Relaxed structures from a DFT study of the gas-phase protolysis Ir(Me-amd)(CO)2 + HCl → IrCl(CO)2 + HMe-amd; HMe-amd: N,N'-dimethylacetamidine, Me-amd: N,N'-dimethylacetamidinate

They can include metastable forms and fragments. Learned potentials proposed many of the starting structures.

The products' complex (6 C, 1 Cl, 10 H, 1 Ir, 2 N and 2 O atoms, singlet), relaxed in ωB97X-D3(BJ):
22
pbc="F F F"
Ir -1.276 1.06 -1.436
C -1.859 -1.173 0.544
H -2.682 -1.18 -0.182
H -2.237 -0.718 1.475
H -1.573 -2.218 0.746
N -0.758 -0.391 -0.006
C 0.415 -0.428 0.55
C 0.698 -1.303 1.739
H 1.736 -1.225 2.079
H 0.49 -2.355 1.494
H 0.035 -1.017 2.569
N 1.404 0.336 0.048
C 2.702 0.571 0.653
H 3.244 1.283 0.018
H 2.621 1.01 1.661
H 3.301 -0.351 0.706
C -1.171 -0.178 -2.803
O -1.09 -0.96 -3.64
C -1.751 2.434 -2.605
O -2.035 3.288 -3.308
Cl -1.318 2.54 0.374
H 1.102 0.977 -0.677

The reactants' complex (6 C, 1 Cl, 10 H, 1 Ir, 2 N and 2 O atoms, singlet), relaxed in ωB97X-D3(BJ):
22
pbc="F F F"
Ir -0.594 0.801 -1.367
C -2.11 -0.973 0.915
H -2.231 -0.968 2.011
H -1.806 -1.988 0.602
H -3.094 -0.76 0.474
N -1.171 0.037 0.478
C 0.057 0.173 0.976
C 0.588 -0.559 2.167
H 1.408 -0.006 2.643
H 0.977 -1.534 1.829
H -0.203 -0.741 2.906
N 0.761 0.992 0.197
C 2.193 1.166 0.291
H 2.491 2.016 -0.34
H 2.509 1.394 1.322
H 2.745 0.273 -0.055
C -2.052 0.388 -2.456
O -2.961 0.106 -3.093
C 0.323 1.565 -2.801
O 0.924 2.032 -3.656
Cl 0.925 -2.291 -1.414
H 0.32 -1.126 -1.628
